compound & case & method & remark & segregation energy at the most favourable site relative to the corresponding bulk CuAl$_{2}$ site, negative if bound [eV] \\
\hline
Ti substituting for Al at the Σ5 (310)[001] symmetric tilt grain boundary in θ-CuAl2 & areal solute density 1.1 atoms/nm² & r²SCAN & not checked against measurements; may include another fault beside the boundary & -0.51 \\